Calculated properties

La4N3 (lanthanum nitride) in Pm-3m
functional: r2SCAN
D_calc: 6.766 g/cm³
average nearest-neighbor distance: 2.637 Å
lattice parameter along the a axis: 5.274 Å
mean radius of the first coordination shell around the lanthanum site: 2.637 Å

WMoS4 (tungsten molybdenum sulfide) in P-6m2, -2% [11-20] uniaxial strain
functional: r2SCAN+D3(BJ)
atomic volume: 17.7 Å³ per atom

KAuO2 (potassium gold oxide) in Cmcm
functional: PBEsol
remark: without LO-TO splitting
ω_max(Γ): 604 1/cm

Ag10PtAu intermetallic in Fmmm
functional: r2SCAN+rVV10
E_form: -0.03 eV atom⁻¹

MoSeTe in R3m, biaxial ε_∥ = -3%, (0001) plane
functional: rev-vdW-DF2
atomic volume: 21.9 Å³ per atom

MgLaCu2 intermetallic in Fm-3m, biaxial ε_∥ = +1.2%, (111) plane
functional: r2SCAN-L
density of states within about 0.2 eV of the Fermi energy: 0.781 states/eV per atom
average electron speed at the Fermi level: 3.990 10⁵ m/s
avg. in-plane stress (+ = tension): 0.188 GPa

Hf4C3N in Cmmm
functional: PBEsol
room-temperature resistivity: 11.8 micro-ohm cm

CaCu2S2 (calcium copper sulfide) in P-3m1
functional: PET-OMAD-S (machine-learned potential)
E_form: -1.00 eV atom⁻¹

AlB3P2Sb2 in Cmm2
functional: LDA
K_0: 108 GPa

TaAgAl intermetallic in Imma
functional: r2SCAN+D3(BJ)
atomic volume: 16.0 Å³ per atom

Ag2CdSiSeTe3 in Cm, -3.6% (100) biaxial strain, out-of-plane dimension fixed
functional: PET-OMat-S (machine-learned potential)
remark: without LO-TO splitting
ω_max(Γ): 388 1/cm

La2ZnTiO6 (lanthanum zinc titanium oxide) in R-3
functional: LDA
E_form: -3.38 eV atom⁻¹

Zr2Pt2GaP (zirconium platinum gallium phosphide) in I-42d
functional: PBEsol
lowest optical phonon frequency at Γ (imaginary shown as negative): 82.20 1/cm

B19 MoRh
functional: HSE06
lowest optical phonon frequency at Γ (imaginary shown as negative): -89.80 1/cm

Rb2AuI (rubidium gold iodide) in R-3m
functional: BLYP
E_form: -1.15 eV atom⁻¹

TaNb7AlGaGe2 in P1
functional: PBEsol
E_form: -0.34 eV atom⁻¹

CsAlH4 (cesium aluminum hydride) in F-43m
functional: PBEsol
computed E_g: 4.34 eV

MoB (molybdenum boride) in I41/amd, biaxial ε_∥ = +0.8%, (100) plane
functional: r2SCAN
remark: without LO-TO splitting
ω_max(Γ): 674 1/cm

LuScAl4S8 (lutetium scandium aluminum sulfide) in C2/m
functional: PET-MAD-S 1.6 (machine-learned potential)
K_0: 76 GPa

Al2PSb in Pmc21
functional: PBEsol
remark: doubtful
static relative permittivity: 12.4

Cd5S2Se3 in R3m, +1% (0001) biaxial strain, out-of-plane dimension fixed
functional: HSE06
computed minimum direct band gap: 1.506 eV
energy relative to the unstrained structure: 2.079 meV/atom
avg. in-plane stress (+ = tension): 1.184 GPa

2H-WS2 in P63/mmc, +2% [1-100] uniaxial strain, lateral dimensions fixed
functional: r2SCAN+D3(BJ)
average nearest-neighbor distance: 2.408 Å
smallest first-neighbour distance of sulfur: 2.408 Å
first-shell S bond distance (max.): 2.422 Å

Al5N2PAs2 in R3m, under 8 GPa pressure
functional: r2SCAN
atomic volume: 15.8 Å³ per atom

SP2O6F2 in P-3
functional: HSE06+D3
computed E_g: 4.63 eV

BaMgBiF (barium magnesium bismuth fluoride) in P4/nmm, biaxial ε_∥ = +2%, (001) plane
functional: PBEsol
remark: doubtful
orientationally averaged electronic relative permittivity ε_r,∞: 8.487
static refractive index n(0) averaged over directions: 2.913

Mg3ZnO4 (magnesium zinc oxide) in P-43m, under 8 GPa pressure
functional: r2SCAN
mean κ_lat (T = 300 K): 43.95 W m-1 K-1
average lattice thermal conductivity of the isotopically pure crystal at 300 K: 47.97 W m-1 K-1

BaMgAg2In2 intermetallic in P-3m1
functional: r2SCAN+SOC
atomic volume: 26.6 Å³ per atom

ScZr2Al intermetallic in P4/mmm
functional: LDA
density of states within about 0.2 eV of the Fermi energy: 0.983 states/eV per atom

Mg2SnSiAs4 in I-4
functional: HSE06
atomic volume: 25.4 Å³ per atom

LaZnGa intermetallic in P63/mmc
functional: HSE06
computed E_g: 0.00 eV

half-Heusler TiCoAs, under 8 GPa pressure
functional: r2SCAN
remark: without LO-TO splitting
ω_max(Γ): 314 1/cm

Cd2GaAl2 intermetallic in P2/m
functional: PBEsol
lowest optical phonon frequency at Γ (imaginary shown as negative): -28.85 1/cm